Task: estimate the r2SCAN+rVV10 result for Pca2₁ Hf0.25Zr0.75O2 with 6.25% Ca on cation sites, compensated by vacancies on 3.12% of O sites (stress-free, Zr23Hf7Ca2O62 SQS supercell, one configuration).
Answer: mean Born dynamical charge of Ca 2.54 e, mean Born dynamical charge of Zr 5.29 e, mean Born dynamical charge of Hf 5.20 e and mean Born dynamical charge of O -2.63 e